Simulation summary

Ti3Co2PdGe3 in Amm2 was studied in LDA (remark: doubtful: it includes the strain energy of another functional's geometry), where its formation energy from the elements equals -0.70 eV per atom.